{"compound": "VTaO4", "space_group": "P21/c", "system": "(010) surface, 4.7 Å film", "method": "GAM", "net moment [μB/atom]": 0.33}